Calculated properties

Y2NiAlO6 in R-3, #148, +2% biaxial strain in (0001), no Poisson relaxation by PBEsol -> computed E_g 0.00 eV
Ga2AlBN4 in Pm, #6, (001)-plane biaxial strain: -2% by HSE06@PBE -> computed E_g 3.54 eV